First-principles data

Calculations on Cu2HgMnS4 (I-42m, no. 121) with r²SCAN yield a μ_0M_s of 0.22 T and a spin polarisation at the Fermi level of 100 %.
With r²SCAN, we obtain for SiY2 (P-62m, no. 189) a μ_0M_s of 0.30 T and a spin polarisation at the Fermi level of 70 %.